DFT results

Calculations on an O atom (bonded to 2 Ga and 1 Zn at 1.82 to 1.99 Å) in Ga-Zn-O in the amorphous phase (Ga:Zn at. ratio 5:1) (defect-free, melt-quenched sample 6) with HSE06 on r2SCAN geometries (remark: such values missed their lab check; a learned potential made the glass) yield a quadrupole coupling C_Q of ¹⁷O of 6.41 MHz. Calculations on an O atom (bonded to 3 Ga; 2.87 Å from the defect) at interstitial H (charge -1; as H on metal; nearest metals Ga at 1.5 Å, Ga at 2.4 Å, Ga at 2.8 Å, Ga at 3.1 Å and Ga at 3.3 Å) in amorphous In-Ga-Zn oxide (In:Ga:Zn = 2:3:1) with DFT (r2SCAN) (remark: such values missed their lab check; a learned potential made the glass; usually not the lowest form at this charge; includes a lasting rearrangement of the glass) yield a quadrupole coupling C_Q of ¹⁷O of 5.71 MHz and a field-gradient asymmetry η of 0.23. With LAK on r2SCAN geometries, we obtain for an O atom (bonded to 2 Ga and 1 Zn; 2.97 Å from the defect) at interstitial H (charge -1; as a hydroxyl; nearest metals Ga at 2.3 Å, Zn at 2.4 Å, Zn at 2.6 Å, Zn at 2.7 Å and Zn at 2.9 Å) in Ga-Zn-O in the amorphous phase (Ga:Zn at. ratio 1:1) (remark: such values missed their lab check; a learned potential made the glass; metals trap two of the electrons) a quadrupole coupling C_Q of ¹⁷O of 4.45 MHz. Calculations on an O atom (bonded to 3 In and 1 Zn; 2.66 Å from the defect) at an O vacancy (charge +2; the missing O was bonded to 1 In and 3 Zn; nearest metals Zn at 1.9 Å, Zn at 2.3 Å, Zn at 2.4 Å, In at 2.5 Å and In at 3.3 Å) in In-Zn-O in the amorphous phase (In:Zn at. ratio 2:1) with HSE06 on r2SCAN geometries (remark: such values missed their lab check; a learned potential made the glass) yield a quadrupole coupling C_Q of ¹⁷O of 1.92 MHz. Calculations on an O atom (of a hydroxyl; neighbours Zn at 2.09 Å (which has 5 O), In at 2.21 Å (6 O), In at 2.39 Å (6 O); H at 0.972 Å; 0.97 Å from the defect) at interstitial H (charge -1; as a hydroxyl; nearest metals In at 2.5 Å, In at 2.6 Å, Zn at 2.6 Å, Zn at 2.7 Å and Zn at 2.7 Å) in amorphous In-Ga-Zn oxide (In:Ga:Zn = 3:1:2) with HSE06 on r2SCAN geometries (remark: such values missed their lab check; a learned potential made the glass; metals trap two of the electrons, and in HSE06 such forms are almost never as stable as charge +1; includes a lasting rearrangement of the glass) yield a quadrupole coupling C_Q of ¹⁷O of -5.53 MHz and a field-gradient asymmetry η of 0.84. Calculations on an O atom (neighbours In at 2.10 Å (which has 5 O), In at 2.13 Å (4 O), In at 2.19 Å (6 O), In at 2.27 Å (7 O); 2.68 Å from the defect) at an O vacancy holding one H (charge +1; as H on metal; the missing O was bonded to 4 In; nearest metals In at 1.9 Å, In at 2.3 Å, In at 2.6 Å, In at 2.8 Å and In at 3.3 Å) in In-Ga-O in the amorphous phase (In:Ga at. ratio 3:1) with LAK on r2SCAN geometries (remark: such values missed their lab check; a learned potential made the glass) yield a quadrupole coupling C_Q of ¹⁷O of 0.87 MHz and a field-gradient asymmetry η of 0.79. With LAK on r2SCAN geometries, we obtain for an O atom (bonded to 1 In and 2 Ga; 2.65 Å from the defect) at interstitial H (charge -1; as a hydroxyl; nearest metals Zn at 2.6 Å, Ga at 2.7 Å, In at 2.7 Å, In at 2.7 Å and Zn at 3.1 Å) in amorphous indium gallium zinc oxide with an atomic ratio of In:Ga:Zn = 2:1:1 (remark: such values missed their lab check; a learned potential made the glass; it may ionize in a larger cell; metals trap two of the electrons, and in HSE06 such forms are almost never as stable as charge +1) a quadrupole coupling C_Q of ¹⁷O of 5.49 MHz. Calculations on an O atom (bonded to 1 In, 1 Ga and 1 Zn; 3.11 Å from the defect) at an O vacancy holding one H (charge -1; as H on metal; the missing O was bonded to 2 In and 2 Zn; nearest metals Zn at 1.7 Å, Zn at 1.9 Å, In at 2.4 Å, Zn at 2.5 Å and Ga at 3.2 Å) in amorphous In-Ga-Zn oxide (In:Ga:Zn = 3:1:1) with HSE06 on r2SCAN geometries (remark: such values missed their lab check; a learned potential made the glass; it may ionize in a larger cell; metals trap two of the electrons, and in HSE06 such forms are almost never as stable as charge +1; includes a lasting rearrangement of the glass) yield a quadrupole coupling C_Q of ¹⁷O of 4.15 MHz. With LAK on r2SCAN geometries, we obtain for an O atom (bonded to 3 In and 1 Zn; 3.98 Å from the defect) at an O vacancy (charge +2; the missing O was bonded to 1 In and 2 Zn; nearest metals Zn at 2.0 Å, In at 2.1 Å, Zn at 2.4 Å, Zn at 3.4 Å and Zn at 3.4 Å) in In-Zn-O in the amorphous phase (In:Zn at. ratio 1:1) (remark: such values missed their lab check; a learned potential made the glass; includes a lasting rearrangement of the glass) a quadrupole coupling C_Q of ¹⁷O of -1.22 MHz. With DFT (r2SCAN), we obtain for an O atom (bonded to 3 In and 1 Zn; 2.83 Å from the defect) at an O vacancy with one H 2.8 Å away (charge -1; as H on metal; the missing O was bonded to 3 In; the metals nearest to the vacant site are In at 1.5 Å, In at 1.9 Å, In at 2.3 Å, In at 2.8 Å and In at 3.4 Å) in In-Zn-O in the amorphous phase (In:Zn at. ratio 5:1) (remark: such values missed their lab check; a learned potential made the glass; metals trap two of the electrons, and in HSE06 such forms are almost never as stable as charge +1) a quadrupole coupling C_Q of ¹⁷O of -2.20 MHz and a field-gradient asymmetry η of 0.85. With HSE06 on r2SCAN geometries, we obtain for an O atom (bonded to 2 In and 1 Ga at 1.85 to 2.25 Å) in amorphous indium gallium zinc oxide with an atomic ratio of In:Ga:Zn = 3:2:1 (defect-free, melt-quenched sample 8) (remark: such values missed their lab check; a learned potential made the glass) a quadrupole coupling C_Q of ¹⁷O of 5.23 MHz. Calculations on an O atom (bonded to 2 In and 2 Zn; 2.98 Å from the defect) at an O vacancy with one H 3.6 Å away (charge -1; as H on metal; the missing O was bonded to 2 In and 2 Zn; the metals nearest to the vacant site are In at 1.8 Å, In at 2.1 Å, Zn at 2.3 Å, Zn at 2.4 Å and In at 3.5 Å) in amorphous In-Ga-Zn oxide (In:Ga:Zn = 1:1:4) with DFT (r2SCAN) (remark: such values missed their lab check; a learned potential made the glass; it may ionize in a larger cell; metals trap two of the electrons, and in HSE06 such forms are almost never as stable as charge +1) yield a quadrupole coupling C_Q of ¹⁷O of -1.69 MHz and a field-gradient asymmetry η of 0.53. With DFT (r2SCAN), we obtain for an O atom (bonded to 2 In and 1 Ga; 2.75 Å from the defect) at interstitial H (charge -1; as H on metal; nearest metals In at 1.7 Å, Zn at 2.2 Å, Ga at 3.0 Å, In at 3.1 Å and In at 3.5 Å) in amorphous indium gallium zinc oxide with an atomic ratio of In:Ga:Zn = 10:1:1 (remark: such values missed their lab check; a learned potential made the glass; usually not the lowest form at this charge; includes a lasting rearrangement of the glass) a quadrupole coupling C_Q of ¹⁷O of 4.93 MHz and a field-gradient asymmetry η of 0.35. Calculations on an O atom (bonded to 2 In and 2 Ga at 1.86 to 2.36 Å) in In-Ga-O in the amorphous phase (In:Ga at. ratio 1:2) (defect-free, melt-quenched sample 8) with HSE06 on r2SCAN geometries (remark: such values missed their lab check; a learned potential made the glass) yield a quadrupole coupling C_Q of ¹⁷O of -2.73 MHz. With LAK on r2SCAN geometries, we obtain for an O atom (bonded to 2 Ga and 1 Zn; to 2 Ga and 2 Zn without the defect; 2.71 Å from the defect) at an O vacancy holding two H (charge 0; as two H on metals; the missing O was bonded to 1 In, 1 Ga and 2 Zn; nearest metals Zn at 1.9 Å, Zn at 2.0 Å, In at 2.2 Å, Ga at 2.3 Å and Ga at 3.6 Å) in amorphous indium gallium zinc oxide with an atomic ratio of In:Ga:Zn = 1:4:1 (remark: such values missed their lab check; a learned potential made the glass; includes a lasting rearrangement of the glass) a quadrupole coupling C_Q of ¹⁷O of 4.77 MHz. Calculations on an O atom (bonded to 4 Zn; 2.71 Å from the defect) at an O vacancy (charge 0; the missing O was bonded to 1 Ga and 3 Zn; nearest metals Ga at 1.6 Å, Zn at 1.7 Å, Zn at 2.6 Å, Zn at 2.8 Å and Ga at 3.2 Å) in Ga-Zn-O in the amorphous phase (Ga:Zn at. ratio 1:5) with HSE06 on r2SCAN geometries (remark: such values missed their lab check; a learned potential made the glass; the sign means little, as η is near 1) yield a quadrupole coupling C_Q of ¹⁷O of 3.10 MHz. Calculations on an O atom (bonded to 2 Ga and 1 Zn; 3.08 Å from the defect) (the lower in coupling of 2 such) at an O vacancy (charge +2; the missing O was bonded to 1 Ga and 3 Zn; nearest metals Ga at 2.0 Å, Zn at 2.1 Å, Zn at 2.7 Å, Zn at 2.8 Å and Ga at 3.4 Å) in amorphous indium gallium zinc oxide with an atomic ratio of In:Ga:Zn = 1:3:6 with LAK on r2SCAN geometries (remark: such values missed their lab check; a learned potential made the glass) yield a quadrupole coupling C_Q of ¹⁷O of 5.03 MHz. Calculations on an O atom (bonded to 2 In and 1 Ga; 3.64 Å from the defect) at an O vacancy (charge 0; the missing O was bonded to 1 In, 1 Ga and 1 Zn; nearest metals Ga at 1.7 Å, Zn at 1.8 Å, Zn at 2.6 Å, In at 2.9 Å and Ga at 3.7 Å) in amorphous In-Ga-Zn oxide (In:Ga:Zn = 2:1:2) with LAK on r2SCAN geometries (remark: such values missed their lab check; a learned potential made the glass) yield a quadrupole coupling C_Q of ¹⁷O of 5.35 MHz. Calculations on an O atom (bonded to 2 In, 1 Ga and 1 Zn; 2.93 Å from the defect) at an O vacancy (charge +2; the missing O was bonded to 1 In, 1 Ga and 1 Zn; nearest metals Ga at 2.4 Å, In at 2.5 Å, Zn at 2.6 Å, Ga at 2.8 Å and Zn at 3.3 Å) in low-density a-InGaZnO₄ (ρ = 5.24 g/cm³) with HSE06 on r2SCAN geometries (remark: such values missed their lab check; a learned potential made the glass) yield a quadrupole coupling C_Q of ¹⁷O of 3.14 MHz. With LAK on r2SCAN geometries, we obtain for an O atom (bonded to 1 In and 3 Zn; 3.32 Å from the defect) at interstitial H (charge +1; as a hydroxyl; nearest metals Zn at 2.4 Å, Ga at 2.5 Å, In at 2.7 Å, In at 2.7 Å and In at 3.0 Å) in amorphous In-Ga-Zn oxide (In:Ga:Zn = 5:1:6) (remark: such values missed their lab check; a learned potential made the glass; includes a lasting rearrangement of the glass) a quadrupole coupling C_Q of ¹⁷O of -3.10 MHz. With HSE06 on r2SCAN geometries, we obtain for an O atom (bonded to 1 In, 1 Ga and 1 Zn at 1.81 to 2.10 Å) in amorphous In-Ga-Zn oxide (In:Ga:Zn = 1:2:1) (defect-free, quenched sample 8) (remark: such values missed their lab check; a learned potential made the glass; the sign means little, as η is near 1) a quadrupole coupling C_Q of ¹⁷O of 3.44 MHz. With LAK on r2SCAN geometries, we obtain for an O atom (bonded to 3 Ga; 2.86 Å from the defect) at an O vacancy with one H 3.0 Å away (charge -1; as H on metal; the missing O was bonded to 3 Ga; the metals nearest to the vacant site are Ga at 1.5 Å, Ga at 1.8 Å, Ga at 2.3 Å, Ga at 3.2 Å and Ga at 3.5 Å) in am-Ga₂O₃ (remark: such values missed their lab check; a learned potential made the glass; metals trap two of the electrons) a quadrupole coupling C_Q of ¹⁷O of 4.77 MHz. Calculations on an O atom (bonded to 2 Ga and 1 Zn; 2.81 Å from the defect) at an O vacancy holding one H (charge +1; as H on metal; the missing O was bonded to 1 Ga and 2 Zn; nearest metals Ga at 1.9 Å, Zn at 1.9 Å, Zn at 2.5 Å, Ga at 3.3 Å and Zn at 3.4 Å) in amorphous indium gallium zinc oxide with an atomic ratio of In:Ga:Zn = 1:1:2 with LAK on r2SCAN geometries (remark: such values missed their lab check; a learned potential made the glass) yield a quadrupole coupling C_Q of ¹⁷O of 4.85 MHz. Calculations on an O atom (bonded to 4 In; 3.05 Å from the defect) at an O vacancy (charge +2; the missing O was bonded to 2 In and 1 Ga; nearest metals Ga at 2.0 Å, In at 2.3 Å, In at 2.6 Å, Ga at 2.9 Å and Ga at 3.7 Å) in In-Ga-O in the amorphous phase (In:Ga at. ratio 2:1) with DFT (r2SCAN) (remark: such values missed their lab check; a learned potential made the glass) yield a quadrupole coupling C_Q of ¹⁷O of 2.02 MHz and a field-gradient asymmetry η of 0.81. With DFT (r2SCAN), we obtain for an O atom (bonded to 1 In, 1 Ga and 1 Zn; 3.35 Å from the defect) at an O vacancy holding one H (charge +1; as H on metal; the missing O was bonded to 1 In and 2 Zn; nearest metals Zn at 1.8 Å, In at 2.0 Å, Zn at 2.6 Å, Zn at 3.4 Å and Zn at 3.4 Å) in amorphous In-Ga-Zn oxide (In:Ga:Zn = 2:1:3) (remark: such values missed their lab check; a learned potential made the glass) a quadrupole coupling C_Q of ¹⁷O of 4.28 MHz and a field-gradient asymmetry η of 0.62. With DFT (r2SCAN), we obtain for an O atom (bonded to 2 In and 1 Ga; 3.41 Å from the defect) at an O vacancy holding two H (charge 0; as two H on metals; the missing O was bonded to 3 In and 1 Ga; nearest metals In at 1.9 Å, In at 2.1 Å, Ga at 2.4 Å, In at 2.5 Å and In at 3.9 Å) in In-Ga-O in the amorphous phase (In:Ga at. ratio 1:1) (remark: such values missed their lab check; a learned potential made the glass) a quadrupole coupling C_Q of ¹⁷O of 3.30 MHz and a field-gradient asymmetry η of 0.53. Calculations on an O atom (bonded to 3 Ga at 1.85 to 1.95 Å) in Ga-Zn-O in the amorphous phase (Ga:Zn at. ratio 2:1) (defect-free, melt-quenched sample 7) with DFT (r2SCAN) (remark: such values missed their lab check; a learned potential made the glass) yield a quadrupole coupling C_Q of ¹⁷O of 5.36 MHz and a field-gradient asymmetry η of 0.13. Calculations on an O atom (bonded to 3 In and 1 Zn at 2.04 to 2.36 Å) in amorphous In-Ga-Zn oxide (In:Ga:Zn = 4:1:1) (defect-free, quenched sample 6) with HSE06 on r2SCAN geometries (remark: such values missed their lab check; a learned potential made the glass) yield a quadrupole coupling C_Q of ¹⁷O of 3.53 MHz. With HSE06 on r2SCAN geometries, we obtain for an O atom (bonded to 1 In and 3 Zn; 3.98 Å from the defect) at interstitial H (charge -1; as H on metal; nearest metals Zn at 1.7 Å, Zn at 1.8 Å, In at 2.9 Å, Zn at 3.0 Å and Zn at 3.2 Å) in In-Zn-O in the amorphous phase (In:Zn at. ratio 1:2) (remark: such values missed their lab check; a learned potential made the glass; usually not the lowest form at this charge; the sign means little, as η is near 1) a quadrupole coupling C_Q of ¹⁷O of -1.45 MHz. With HSE06 on r2SCAN geometries, we obtain for an O atom (bonded to 2 In and 3 Zn at 2.10 to 2.41 Å) in In-Zn-O in the amorphous phase (In:Zn at. ratio 1:5) (defect-free, melt-quenched sample 6) (remark: such values missed their lab check; a learned potential made the glass) a quadrupole coupling C_Q of ¹⁷O of 1.51 MHz. Calculations on an O atom (bonded to 1 Ga and 2 Zn; 3.15 Å from the defect) at an O vacancy with one H 3.9 Å away (charge -1; as H on metal; the missing O was bonded to 1 Ga and 3 Zn; the metals nearest to the vacant site are Zn at 1.5 Å, Zn at 1.6 Å, Zn at 1.8 Å, Zn at 2.0 Å and Zn at 3.3 Å) in Ga-Zn-O in the amorphous phase (Ga:Zn at. ratio 1:2) with DFT (r2SCAN) (remark: such values missed their lab check; a learned potential made the glass; metals trap two of the electrons, and in HSE06 such forms are almost never as stable as charge +1; the sign means little, as η is near 1) yield a quadrupole coupling C_Q of ¹⁷O of -4.24 MHz and a field-gradient asymmetry η of 0.97. With LAK on r2SCAN geometries, we obtain for an O atom (bonded to 1 In and 2 Ga; 2.89 Å from the defect) at an O vacancy (charge 0; the missing O was bonded to 3 Ga; nearest metals Ga at 1.4 Å, Ga at 1.6 Å, Ga at 2.8 Å, Ga at 3.2 Å and Ga at 3.4 Å) in In-Ga-O in the amorphous phase (In:Ga at. ratio 1:5) (remark: such values missed their lab check; a learned potential made the glass; the sign means little, as η is near 1) a quadrupole coupling C_Q of ¹⁷O of 4.40 MHz.